Computed values

Calculations on Mo2Ir (Fm-3m) (at 3 GPa) with DFT-LDA yield a lattice parameter a of 5.917 Å, a density of 12.32 g/cm³, an avg. NN distance rNN of 2.562 Å and a mean distance between the iridium site and the 8 closest atoms of 2.562 Å.